First-principles data

- monoclinic Ga4N2PAs (Cm), under +3.38% shear between [010] and [100]: HSE06 DOS within ~0.2 eV of E_F 0.054 states/eV per atom
- monoclinic Mg2Cd3ZnS6 (P2/m), ε_[001] = -2%, uniaxial: PBEsol strain-induced change in total energy 2.500 meV atom⁻¹, uniaxial normal stress (compression negative) -2.029 GPa
- Lu3NiGa2Mg3 (P-62m): PET-OMat-S (machine-learned potential) (remark: without LO-TO splitting) top zone-centre optical mode 280 1/cm
- tetragonal Ti2Ag (I4/mmm), under uniaxial strain of +1.5% in the [100] direction, other dimensions fixed: SevenNet-l3i5 (machine-learned potential) strain-induced change in total energy 1.710 meV atom⁻¹, uniaxial normal stress (compression negative) 2.078 GPa
- tetragonal Eu3ScPt4 (P4/mmm): SevenNet-0 (machine-learned potential) G_VRH 16.10 GPa, aggregate Young's modulus Y (VRH) 45.29 GPa, C11 89.76 GPa, C12 74.63 GPa, C13 72.19 GPa, C33 110.2 GPa
- orthorhombic CrV2CN2 (Fmmm), (001) plane strained biaxially by +0.5%: PBEsol unit-cell parameter a 4.085 Å, unit-cell edge length b 4.088 Å, lattice constant c 12.31 Å, crystal density 6.264 g/cm³, mean nearest-neighbor separation 1.982 Å, minimum first-shell coordination distance d_min of V 1.919 Å
- orthorhombic Sc3SiS2 (Immm), biaxially strained by +1% in the (001) plane, cell otherwise fixed: LDA DOS within ~0.2 eV of E_F 0.324 states/eV per atom
- K2LaNb5O15 (P4/mbm), -1.2% biaxial strain in the (001) plane: PBEsol softest optical mode frequency at q = 0 (negative if unstable) -208.5 1/cm, average electronic part of the relative permittivity 6.008, isotropically averaged refractive index n(λ → ∞) 2.451, linear birefringence (e-ray index minus o-ray index) 0.075